Crystal, Symmetry, Theory, Calculated bandgap energy [eV]
Na2Ce2TiSiO6(CO3)2, P-1, hybrid DFT (HSE06), 3.17